Simulation summary

PET-OMAD-S (machine-learned potential) predicts that a wurtzite GaN(10-10) slab (5.5 Å film) has a surface formation energy of 1.6 J/m^2.
GGA-PBEsol predicts that a Li2GeO3(100) slab in Cmc2_1 (14.4 Å film) has a surface formation energy of 0.6 J/m^2.
GGA-PBE gives the (110) surface of MoFePt2 in P4/mmm (3.8 Å film) (remark: doubtful) a spin polarization near E_F of -25.67 %.
PBE+D3(BJ) predicts that an isolated sheet of BiSbTe3 in P2_1/m (1 layer) has an average nearest-neighbor distance of 3.025 Å, a height difference Δz between the highest and lowest atoms of 7.507 Å, a unit-cell edge length a of 4.291 Å and a length of lattice vector b of 7.445 Å.